1. Li4Ga4SSe7 (space group P3m1): r2SCAN+D3(BJ) volume 20.0 Å³ per atom
2. B20 cobalt monosilicide: SevenNet-0 (machine-learned potential) volume 10.9 Å³ per atom